Simulation summary

GaSnNbO₆ (I4̄, No. 82)
functional: r2SCAN meta-GGA
computed direct gap E_g^dir: 2.86 eV

Mg₅Al₆O₁₄ (P1̄, No. 2)
functional: HSE06 hybrid DFT
computed direct gap E_g^dir: 6.67 eV

Sr₂Fe₃O₃Se₂ (Pbam, No. 55)
functional: HSE06 hybrid DFT
computed direct gap E_g^dir: 3.22 eV

Ca₂ReAgH₆ (Fm3̄m, No. 225)
functional: HSE06 hybrid DFT
computed direct gap E_g^dir: 1.89 eV